Computed values

Calculations on the H(i)–W(Hf) center in HfZrO4 in Pc (polar orthorhombic phase, Hf and Zr in alternate (001) planes, charge -2, C1 symmetry) with PBEsol at r2SCAN's lattice yield a H-W bond distance at the defect site of 1.724 Å.